DFT (r2SCAN) run on cubic InP [F-43m, cubic], phosphorus vacancies, q = +3 (remark: a lower structure may have been missed; this charge state may not be the stable one) finished: vacancy–In distance (4 nearest In atoms) = 3.15 Å